First-principles data

[r2SCAN+rVV10] ordered Hf₀.₅Ti₀.₅N (space group P4/mmm, #123): ρ_calc = 9.96 g/cm^3, formation energy with respect to competing phases = 48 meV atom⁻¹, cohesive energy = 7.27 eV per atom, electronic density of states at the Fermi level N(E_F) = 0.39 per eV per atom
[r2SCAN+rVV10] In₂Te₂Se (space group Cc, #9): ρ_calc = 5.52 g/cm^3, formation energy with respect to competing phases = 11 meV atom⁻¹, cohesive energy = 3.09 eV per atom
[r2SCAN+rVV10] LaY₃S₆ (space group R-3, #148): ρ_calc = 3.71 g/cm^3, formation energy with respect to competing phases = 122 meV atom⁻¹, cohesive energy = 5.92 eV per atom
[r²SCAN] 6H-BaFeO3 (space group P63/mmc): ρ_calc = 6.42 g/cm^3, formation energy with respect to competing phases = 23 meV atom⁻¹, cohesive energy = 5.28 eV per atom, electronic density of states at the Fermi level N(E_F) = 0.22 per eV per atom; vs experiment: BaFeO3 (perovskite type): density 6.303 g/cm³ (X-ray cell volume)